Computed values

compound & space group & theory & cohesive energy [eV/atom] & experimental value \\
\hline
Pt & #225 & RPBE & 4.83 & cohesive energy = 5.85 eV per atom (298 K) \\
Ru & P63/mmc & PBEsol & 7.77 & Ru (hcp, P63/mmc): cohesive energy = 642.7 kJ/mol (sublimation enthalpy at 298 K) \\